Calculated properties

crystal & symmetry & theory & shear modulus [GPa] & Young modulus [GPa] \\
\hline
Ta6MnFe17Ga8 & I4mm & r2SCAN & 93 & 233 \\
Ni2(TeO3)F2 & Pnma & r2SCAN+U & 53 & 133 \\
BaGaC$_3$ & P6/mmm & r2SCAN & 50 & 129 \\
ScVB4 & P6/mmm & r2SCAN & 247 & 551 \\
Li$_3$Rh & P6$_3$/mmc & r2SCAN & 14 & 37 \\
Mg2IrTcO6 & P1 & r2SCAN & 80 & 210 \\
Tl$_3$InSb$_2$Te$_2$Se$_4$ & C2/m & r2SCAN & 18 & 46 \\
CaGe2O5 & P-1 & r2SCAN+rVV10 & 71 & 182 \\